Computed values

Task: estimate the r2SCAN result for a neutral vacancy on the sulfur sublattice (site 2 of 6) in ZnHgCd$_4$S$_6$ (space group P3m1) (36-atom cell).
Answer: mean outward shift of the defect site's first shell of neighbours 0.063 Å and largest shift of a host atom 0.805 Å

Task: estimate the vdW-DF2 result for Ta$_4$BaO$_6$ (space group P4/mmm).
Answer: density of states within about 0.4 eV of the Fermi level 0.210 states/eV per atom

Q: What does SOGGA give for a neutral platinum antisite on the aluminum site (site 1 of 5) in Al$_{10}$Cu$_2$Pt$_3$ (space group C2/m) (45-atom cell)?
A: The density of states within about 0.4 eV of the Fermi level is 0.372 states/eV per atom.

Task: estimate the r2SCAN result for an yttrium-on-lanthanum substitution in ZnLa$_2$Mg (space group P4/mmm) (1 in 16).
Answer: substitution energy 0.04 eV

Q: What does PBEsol give for a (1 0 1)-oriented surface of Ir$_4$Sc$_2$Mg$_2$B (space group I4/mmm) (9.4 Å film)?
A: The work function is 4.04 eV.

Task: estimate the SevenNet-l3i5 (machine-learned potential) result for a neutral Ag vacancy (site 2 of 7) in AuAg12Sn3 (space group Amm2) (32-atom cell, from the pure elements).
Answer: formation energy 0.29 eV

Q: What does vdW-DF-C09 give for a freestanding sheet of Te$_2$Se (space group R3m) (1 layer) (remark: doubtful)?
A: The ionization energy is 5.89 eV.

Task: estimate the HSE06 result for a neutral Eu vacancy in PbFCl-type EuOCl (space group P4/nmm) (24-atom cell).
Answer: net spin moment of the cell 39 μB and largest spin moment on one atom 5.957 μB

Q: What does MS2 give for a (0 0 1)-oriented surface of SC16 GaAs (3.5 Å film) (remark: doubtful: it includes the strain energy of another functional's geometry)?
A: The surface energy is 0.39 J/m².
Measurements on GaAs (zinc-blende, F-43m) find a surface energy of 0.86 J/m² ((110) face).

Task: estimate the MS-PBEl result for a (1 0 0)-oriented surface of WZr$_2$Si$_2$ (space group P4/mbm) (13.3 Å film).
Answer: density of states within about 0.2 eV of the Fermi level 0.679 states/eV per atom

Q: What does r2SCAN give for TaSr$_5$Sb$_3$O$_{15}$ (space group P3m1)?
A: The electron effective mass is 0.43 electron masses.

Task: estimate the v2-sregTM result for a neutral titanium antisite on the aluminum site (6-fold site) in Al$_3$Ti$_3$Si$_2$C$_4$ (space group P-3m1) (48-atom cell).
Answer: density of states within about 0.4 eV of the Fermi level 0.225 states/eV per atom

Task: estimate the PBEsol result for LuGaO$_3$ (space group Cmcm).
Answer: formation energy -2.76 eV per atom

Q: What does r2SCAN give for a (0001)-oriented surface of Au (space group R-3m) (7.1 Å film)?
A: The density of states within about 0.2 eV of the Fermi level is 0.298 states/eV per atom.

Q: What does r2SCAN give for the (100) surface of KAuO2 (space group Cmcm) (10.8 Å film)?
A: The surface energy is 0.24 J/m².

Q: What does rev-vdW-DF2 give for a freestanding sheet of TaS$_2$H (space group R3m) (1 layer)?
A: The ionization energy is 6.87 eV.